Computed values

gaseous TaF4(NCO), name: tetrafluoro(isocyanato)tantalum
functional: binary-encounter-Bethe (BEB) theory on Hartree-Fock orbitals with an ωB97M-V threshold
remark: not checked against measurements; Hartree-Fock's electronic state may differ from DFT's
total electron-impact ionization cross section at 200 eV: 9.56 Å²
total electron-impact ionization cross section at 500 eV: 6.35 Å²
total electron-impact ionization cross section at 1000 eV: 4.05 Å²